DFT results

LaPt3Ga2 (P6/mmm) by r²SCAN (remark: metallic, and in good metals electrons carry most of the heat) -> K/μ 2.16, compressional wave velocity 4.45 km s⁻¹, v_t 2.38 km s⁻¹, average acoustic velocity 2.66 km s⁻¹, T_Debye 300 K, lower limit of lattice thermal conductivity 0.74 W/m·K
ScMnNi4 (F-43m) by r²SCAN (remark: metallic, and in good metals electrons carry most of the heat) -> K/μ 2.14, compressional wave velocity 6.04 km s⁻¹, v_t 3.24 km s⁻¹, average acoustic velocity 3.62 km s⁻¹, T_Debye 462 K, lower limit of lattice thermal conductivity 1.3 W/m·K
ordered LaSb0.8As0.2 (I4/mmm) by r2SCAN+rVV10 (remark: metallic, and in good metals electrons carry most of the heat) -> K/μ 1.69, compressional wave velocity 4.14 km s⁻¹, v_t 2.38 km s⁻¹, average acoustic velocity 2.64 km s⁻¹, T_Debye 244 K, lower limit of lattice thermal conductivity 0.47 W/m·K
KNaCuSi4O10 (P-1) by r²SCAN -> K/μ 1.61, compressional wave velocity 5.56 km s⁻¹, v_t 3.24 km s⁻¹, average acoustic velocity 3.59 km s⁻¹, T_Debye 450 K, lower limit of lattice thermal conductivity 1.2 W/m·K
RhPtAuIn (Pmmm) by r²SCAN (remark: metallic, and in good metals electrons carry most of the heat) -> K/μ 3.38, compressional wave velocity 4.11 km s⁻¹, v_t 1.89 km s⁻¹, average acoustic velocity 2.13 km s⁻¹, T_Debye 250 K, lower limit of lattice thermal conductivity 0.68 W/m·K
Ca2LaZn2Si2 (R-3m) by r2SCAN+rVV10 (remark: metallic, and in good metals electrons carry most of the heat) -> K/μ 1.57, compressional wave velocity 4.81 km s⁻¹, v_t 2.82 km s⁻¹, average acoustic velocity 3.13 km s⁻¹, T_Debye 316 K, lower limit of lattice thermal conductivity 0.67 W/m·K
Ba3Sr4Au4 (Immm) by r²SCAN (remark: metallic, and in good metals electrons carry most of the heat) -> K/μ 3.05, compressional wave velocity 2.43 km s⁻¹, v_t 1.16 km s⁻¹, average acoustic velocity 1.31 km s⁻¹, T_Debye 117 K, lower limit of lattice thermal conductivity 0.24 W/m·K
Ca5PdO6 (C2/m) by r²SCAN -> K/μ 1.63, compressional wave velocity 7.34 km s⁻¹, v_t 4.27 km s⁻¹, average acoustic velocity 4.73 km s⁻¹, T_Debye 595 K, lower limit of lattice thermal conductivity 1.6 W/m·K
LaMnAlGe2 (I-4m2) by r²SCAN (remark: metallic, and in good metals electrons carry most of the heat) -> K/μ 1.47, compressional wave velocity 4.93 km s⁻¹, v_t 2.94 km s⁻¹, average acoustic velocity 3.26 km s⁻¹, T_Debye 358 K, lower limit of lattice thermal conductivity 0.82 W/m·K
BaMn2V2O8 (I4_1/acd) by r2SCAN+U -> K/μ 2.11, compressional wave velocity 5.49 km s⁻¹, v_t 2.96 km s⁻¹, average acoustic velocity 3.30 km s⁻¹, T_Debye 416 K, lower limit of lattice thermal conductivity 1.1 W/m·K
ScRh3Si7 (R-3c) by r²SCAN (remark: metallic, and in good metals electrons carry most of the heat) -> K/μ 1.64, compressional wave velocity 7.41 km s⁻¹, v_t 4.29 km s⁻¹, average acoustic velocity 4.77 km s⁻¹, T_Debye 581 K, lower limit of lattice thermal conductivity 1.5 W/m·K
Rh3Pd2B2 (C2/m) by r²SCAN (remark: metallic, and in good metals electrons carry most of the heat) -> K/μ 3.15, compressional wave velocity 5.38 km s⁻¹, v_t 2.54 km s⁻¹, average acoustic velocity 2.86 km s⁻¹, T_Debye 371 K, lower limit of lattice thermal conductivity 1.1 W/m·K